First-principles data

* pentatitanium trisilicide (No. 193), Ag_Si, sublattice concentration 1/12: DFT-HSE06 density of states N(E) averaged over approximately E_F ± 0.4 eV 0.450 states/eV per atom
* pentaniobium trisilicide (No. 69): HSE03 density of states N(E) averaged over approximately E_F ± 0.4 eV 0.335 states/eV per atom